First-principles data

compound & space group & system & theory & calculated E$_{g}$ [eV] & experimental value \\
\hline
copper telluride Cu$_{2}$Te & P6$_{3}$/mmc & - & LDA & 0.00 & Cu2Te (phase not stated): optical gap = 1.08 eV \\
magnesium gallium tin nitride MgGa$_{2}$SnN$_{4}$ & Pmm2 & - & HSE12 & 2.06 & - \\
calcium lanthanum iron carbide Ca$_{3}$LaFe$_{4}$C$_{4}$ & I4mm & - & HISS & 0.00 & - \\
Sr2SnSe3 & P-3m1 & - & GGA-PBEsol & 1.24 & - \\
FrPtCl$_{5}$F & Cm & - & HSE & 0.00 & - \\
Mg2Si & Fm-3m & at 3 GPa & HSE & 0.53 & Mg2Si (antifluorite, Fm-3m) at ambient pressure: band gap = 0.77 eV (0 K) \\
SnSi3 & P-4m2 & - & SCAN & 0.39 & - \\
Nb3VSn2 & Amm2 & - & LAK & 0.00 & - \\
ordered Hf$_{0.5}$Ti$_{0.5}$Ir & Imma & - & optB88-vdW & 0.00 & - \\
RbCuO2 & Cmcm & on the lattice of CsCuO2 & PBEsol+D3(BJ) & 0.73 & - \\
Ga$_{2}$Al$_{3}$N$_{3}$P$_{2}$ & R3m & under 5 GPa & HSE & 0.00 & - \\
hafnium cobalt nickel silicide HfCoNiSi$_{3}$ & R3m & (0001) plane strained biaxially by -0.5% & GGA-PBEsol & 0.00 & - \\
magnesium palladium silicide Mg$_{2}$PdSi$_{2}$ & P4/mbm & - & HSE & 0.00 & - \\
CaTi2Pt2 & I4/mmm & - & r2SCAN+SOC & 0.00 & - \\
ordered Mg$_{0.25}$Cd$_{0.25}$Hg$_{0.5}$Se & Cm & - & HSE & 0.87 & - \\
molybdenum tantalum niobium carbide MoTa$_{4}$NbC$_{6}$ & P3m1 & - & optB86b-vdW & 0.00 & - \\
ordered SrCaCdAsSb$_{0.5}$P$_{0.5}$ & Cm & - & HSE & 1.24 & - \\
LaYCN2O2 & P3m1 & - & rSCAN & 4.22 & - \\
Rb$_{2}$H$_{2}$Se & C2/c & - & DD-RSH-CAM & 5.34 & - \\
wolframite InTaO4 & P2/c & - & MS-PBEl & 3.99 & - \\
Ca$_{2}$Co$_{2}$BSi & Immm & (100) plane strained biaxially by -1% & HSE & 0.00 & - \\
Ag3C3N3Te2S & Cm & - & PBEsol+D3(BJ) & 1.86 & - \\
CuAuSn & I4/mmm & +4.5% uniaxial strain along [110] & r²SCAN & 0.00 & - \\
Ag$_{2}$CdSiTe$_{4}$ & I$\bar{4}$2m & - & r2SCAN0 & 1.92 & - \\
SrPbTe2 & R-3m & - & rSCAN & 1.92 & - \\
ordered Hf$_{0.5}$Ti$_{1.5}$GeC$_{3}$ & P3m1 & cell parameters taken from HfTi$_{3}$Si$_{2}$C$_{6}$ & LDA & 0.79 & - \\
cesium lithium indium chloride Cs$_{2}$LiInCl$_{6}$ & Fm$\bar{3}$m & - & DD-r2SCANH & 6.01 & - \\
SrCd2O3 & Immm & - & AK13 & 1.16 & - \\
platinum antimonide Pt$_{3}$Sb & P6$_{3}$/mmc & cell parameters taken from Rh$_{3}$Sb & r2SCAN+D3(BJ)+SOC & 0.00 & - \\
InBNP & P3m1 & under 2.5 GPa & HSE & 0.77 & - \\
SrMgAuSiGe & C2221 & - & HSE & 0.00 & - \\
Ti$_{2}$Si$_{3}$C$_{5}$ & P3m1 & - & SCAN & 0.96 & - \\